First-principles data

[r2SCAN] V₄AlC₂Sb in #187 (remark: metallic, and in good metals electrons carry most of the heat): K/G = 2.10, longitudinal sound velocity = 6.60 km/s, transverse acoustic velocity = 3.56 km/s, vm = 3.98 km/s, Debye temp. = 507 K, κph,min = 1.4 W m-1 K-1
[r2SCAN] Ti₃MoN₄ in #221 (remark: metallic, and in good metals electrons carry most of the heat): K/G = 1.88, longitudinal sound velocity = 9.14 km/s, transverse acoustic velocity = 5.10 km/s, vm = 5.68 km/s, Debye temp. = 794 K, κph,min = 2.4 W m-1 K-1
[r2SCAN] MnNi6Al in P4/mmm (remark: metallic, and in good metals electrons carry most of the heat): K/G = 1.98, longitudinal sound velocity = 6.30 km/s, transverse acoustic velocity = 3.46 km/s, vm = 3.86 km/s, Debye temp. = 515 K, κph,min = 1.5 W m-1 K-1
[r2SCAN] HfNb₂Au in #99 (remark: metallic, and in good metals electrons carry most of the heat): K/G = 3.34, longitudinal sound velocity = 4.24 km/s, transverse acoustic velocity = 1.96 km/s, vm = 2.21 km/s, Debye temp. = 248 K, κph,min = 0.65 W m-1 K-1
[r2SCAN] NdRuAsO in P4/nmm (remark: metallic, and in good metals electrons carry most of the heat): K/G = 2.12, longitudinal sound velocity = 4.73 km/s, transverse acoustic velocity = 2.55 km/s, vm = 2.84 km/s, Debye temp. = 326 K, κph,min = 0.81 W m-1 K-1
[r2SCAN+U] BiZnFeO₅ in #14: K/G = 2.98, longitudinal sound velocity = 4.98 km/s, transverse acoustic velocity = 2.40 km/s, vm = 2.70 km/s, Debye temp. = 335 K, κph,min = 0.95 W m-1 K-1
[r2SCAN] CaLaPd₄Sn₂ in #187 (remark: metallic, and in good metals electrons carry most of the heat): K/G = 2.26, longitudinal sound velocity = 3.84 km/s, transverse acoustic velocity = 2.03 km/s, vm = 2.27 km/s, Debye temp. = 243 K, κph,min = 0.57 W m-1 K-1
[r2SCAN+rVV10] Ga₂TeS₄ in #87: K/G = 1.09, longitudinal sound velocity = 3.95 km/s, transverse acoustic velocity = 2.54 km/s, vm = 2.79 km/s, Debye temp. = 292 K, κph,min = 0.62 W m-1 K-1
[r2SCAN+U] Cr2ReO6 in P42/mnm: K/G = 1.97, longitudinal sound velocity = 7.58 km/s, transverse acoustic velocity = 4.17 km/s, vm = 4.65 km/s, Debye temp. = 637 K, κph,min = 1.9 W m-1 K-1
[r2SCAN+U] MgMn₃TiO₈ in #12: K/G = 1.75, longitudinal sound velocity = 6.75 km/s, transverse acoustic velocity = 3.85 km/s, vm = 4.27 km/s, Debye temp. = 561 K, κph,min = 1.6 W m-1 K-1
[r2SCAN] AgGa(SO₄)₂ in #12: K/G = 1.96, longitudinal sound velocity = 4.71 km/s, transverse acoustic velocity = 2.60 km/s, vm = 2.89 km/s, Debye temp. = 373 K, κph,min = 1.0 W m-1 K-1
[r2SCAN] Ti2Fe3Sb2 in R3m: K/G = 0.98, longitudinal sound velocity = 5.05 km/s, transverse acoustic velocity = 3.32 km/s, vm = 3.64 km/s, Debye temp. = 437 K, κph,min = 1.1 W m-1 K-1
[r2SCAN] Pb₈Cd(BO₃)₆ in #148: K/G = 3.38, longitudinal sound velocity = 2.86 km/s, transverse acoustic velocity = 1.32 km/s, vm = 1.48 km/s, Debye temp. = 177 K, κph,min = 0.49 W m-1 K-1
[r2SCAN] Sc₂Cu₂Zn₁₅ in #166 (remark: metallic, and in good metals electrons carry most of the heat): K/G = 2.00, longitudinal sound velocity = 4.88 km/s, transverse acoustic velocity = 2.67 km/s, vm = 2.98 km/s, Debye temp. = 363 K, κph,min = 0.95 W m-1 K-1
[r2SCAN+rVV10] SrGdCuSe3 in Pnma: K/G = 1.84, longitudinal sound velocity = 3.84 km/s, transverse acoustic velocity = 2.15 km/s, vm = 2.40 km/s, Debye temp. = 246 K, κph,min = 0.54 W m-1 K-1
[r2SCAN] Ti2Cr3Si in P63/mmc (remark: metallic, and in good metals electrons carry most of the heat): K/G = 2.67, longitudinal sound velocity = 7.15 km/s, transverse acoustic velocity = 3.57 km/s, vm = 4.01 km/s, Debye temp. = 505 K, κph,min = 1.4 W m-1 K-1
[r2SCAN] La₃Co₄Ge₄ in #217 (remark: metallic, and in good metals electrons carry most of the heat): K/G = 1.77, longitudinal sound velocity = 4.71 km/s, transverse acoustic velocity = 2.68 km/s, vm = 2.98 km/s, Debye temp. = 334 K, κph,min = 0.79 W m-1 K-1
[r2SCAN] Sr₅AgZn₄ in #123 (remark: metallic, and in good metals electrons carry most of the heat): K/G = 1.63, longitudinal sound velocity = 3.38 km/s, transverse acoustic velocity = 1.97 km/s, vm = 2.18 km/s, Debye temp. = 211 K, κph,min = 0.43 W m-1 K-1
[r2SCAN] MgH2 in Pbca: K/G = 1.42, longitudinal sound velocity = 8.05 km/s, transverse acoustic velocity = 4.85 km/s, vm = 5.37 km/s, Debye temp. = 770 K, κph,min = 2.3 W m-1 K-1
[r2SCAN+rVV10] Sc(ClO₄)₂(OH)·H₂O in #14: K/G = 1.75, longitudinal sound velocity = 3.87 km/s, transverse acoustic velocity = 2.20 km/s, vm = 2.45 km/s, Debye temp. = 323 K, κph,min = 0.91 W m-1 K-1
[r2SCAN+rVV10] BaAg₂GeSeS₃ in #1: K/G = 2.46, longitudinal sound velocity = 3.67 km/s, transverse acoustic velocity = 1.88 km/s, vm = 2.11 km/s, Debye temp. = 218 K, κph,min = 0.50 W m-1 K-1
[r2SCAN] ordered YSe₀.₇₅S₀.₂₅ in #221 (remark: metallic, and in good metals electrons carry most of the heat): K/G = 2.26, longitudinal sound velocity = 5.00 km/s, transverse acoustic velocity = 2.64 km/s, vm = 2.95 km/s, Debye temp. = 308 K, κph,min = 0.70 W m-1 K-1
[r2SCAN] YCrOTe₂ in #12 (remark: metallic, and in good metals electrons carry most of the heat): K/G = 2.03, longitudinal sound velocity = 4.16 km/s, transverse acoustic velocity = 2.27 km/s, vm = 2.53 km/s, Debye temp. = 270 K, κph,min = 0.62 W m-1 K-1
[r2SCAN] AcZrAsO2 in Cmcm (remark: metallic, and in good metals electrons carry most of the heat): K/G = 1.76, longitudinal sound velocity = 5.24 km/s, transverse acoustic velocity = 2.98 km/s, vm = 3.31 km/s, Debye temp. = 374 K, κph,min = 0.90 W m-1 K-1
[r2SCAN] YScHg in #11 (remark: metallic, and in good metals electrons carry most of the heat): K/G = 2.32, longitudinal sound velocity = 3.87 km/s, transverse acoustic velocity = 2.03 km/s, vm = 2.27 km/s, Debye temp. = 230 K, κph,min = 0.51 W m-1 K-1
[r2SCAN] Nb12Sn3Sb in Pmmm (remark: metallic, and in good metals electrons carry most of the heat): K/G = 3.80, longitudinal sound velocity = 5.13 km/s, transverse acoustic velocity = 2.27 km/s, vm = 2.56 km/s, Debye temp. = 287 K, κph,min = 0.77 W m-1 K-1
[r2SCAN] La₂NiZn in #11 (remark: metallic, and in good metals electrons carry most of the heat): K/G = 3.52, longitudinal sound velocity = 2.80 km/s, transverse acoustic velocity = 1.27 km/s, vm = 1.44 km/s, Debye temp. = 145 K, κph,min = 0.34 W m-1 K-1
[r2SCAN] Pd₂PtSn₄ in #12 (remark: metallic, and in good metals electrons carry most of the heat): K/G = 3.10, longitudinal sound velocity = 3.73 km/s, transverse acoustic velocity = 1.77 km/s, vm = 1.99 km/s, Debye temp. = 214 K, κph,min = 0.53 W m-1 K-1
[r2SCAN] V6PdPt in Pm-3 (remark: metallic, and in good metals electrons carry most of the heat): K/G = 1.93, longitudinal sound velocity = 6.02 km/s, transverse acoustic velocity = 3.33 km/s, vm = 3.71 km/s, Debye temp. = 461 K, κph,min = 1.2 W m-1 K-1
[r2SCAN+rVV10] C₄H₄BrCsN₂O₃ in #14: K/G = 1.87, longitudinal sound velocity = 3.07 km/s, transverse acoustic velocity = 1.72 km/s, vm = 1.91 km/s, Debye temp. = 238 K, κph,min = 0.63 W m-1 K-1
[r2SCAN] Pt₂HfSi in #63 (remark: metallic, and in good metals electrons carry most of the heat): K/G = 2.53, longitudinal sound velocity = 4.68 km/s, transverse acoustic velocity = 2.38 km/s, vm = 2.67 km/s, Debye temp. = 316 K, κph,min = 0.83 W m-1 K-1
[r2SCAN] La₄CuZn in #123 (remark: metallic, and in good metals electrons carry most of the heat): K/G = 1.69, longitudinal sound velocity = 3.19 km/s, transverse acoustic velocity = 1.83 km/s, vm = 2.04 km/s, Debye temp. = 196 K, κph,min = 0.40 W m-1 K-1